Computed values

* cubic Ti<sub>4</sub>Fe<sub>8</sub>Sn<sub>3</sub>Sb (space group Pm-3m), double counting: fixed, bands: r2scan, kelvin: 600: r²SCAN+DMFT at 600 K with a fixed double counting, paramagnetic paramagnet's gap by DMFT 0.0 eV, paramagnet's largest lasting local moment along one axis by DMFT 0.40 μB, largest instantaneous local moment along one axis by DMFT 1.71 μB